Computed values

* tetragonal IrRhLu2 [P4/mmm, No. 123]: r2SCAN meta-GGA ρ_calc 14.44 g/cm^3, energy above the lowest-energy combination of other phases 17 meV/atom, cohesive energy of the solid 6.33 eV atom⁻¹, density of states at the Fermi level 0.31 per eV per atom
* orthorhombic SiBr2 [Pnma, No. 62]: optB86b-vdW ρ_calc 3.22 g/cm^3, energy above the lowest-energy combination of other phases 35 meV/atom
* tetragonal Ba2CsI4Cl [I4/mcm, No. 140]: r2SCAN+rVV10 ρ_calc 4.73 g/cm^3, energy above the lowest-energy combination of other phases 65 meV/atom, cohesive energy of the solid 3.71 eV atom⁻¹
* tetragonal CoThB [P4/nmm, No. 129]: r2SCAN meta-GGA ρ_calc 10.23 g/cm^3, energy above the lowest-energy combination of other phases 25 meV/atom, cohesive energy of the solid 6.00 eV atom⁻¹, density of states at the Fermi level 0.46 per eV per atom
* monoclinic NaAsF6 [C2, No. 5]: r2SCAN meta-GGA ρ_calc 3.09 g/cm^3
* Ga2Se3 [R-3m]: r2SCAN+rVV10 ρ_calc 5.75 g/cm^3, cohesive energy of the solid 3.35 eV atom⁻¹, density of states at the Fermi level 0.117 per eV per atom [measured: Ga2Se3 (phase not stated): cohesive energy = 3.37 eV per atom (heats of formation)]
* monoclinic LiPS4 [C2/m, No. 12]: r2SCAN+rVV10 ρ_calc 1.95 g/cm^3, energy above the lowest-energy combination of other phases 40 meV/atom, cohesive energy of the solid 3.45 eV atom⁻¹
* BaAuAs [P63/mmc]: r2SCAN+rVV10 ρ_calc 8.39 g/cm^3, energy above the lowest-energy combination of other phases -148 meV/atom, cohesive energy of the solid 4.11 eV atom⁻¹, density of states at the Fermi level 0.03 per eV per atom